With MACE-MPA-0 (machine-learned potential), we obtain for rhombohedral MgZnSi2O6 (R3) an E_form of -2.47 eV per atom. With PBEsol, we obtain for an orthorhombic AgInSn(010) slab (Amm2) (slab thickness = 5.2 Å) a mean nearest-neighbour (NN) spacing of 2.915 Å, a slab thickness between the outermost nuclei of 3.357 Å and a minimum atomic pair distance r_min of 2.875 Å.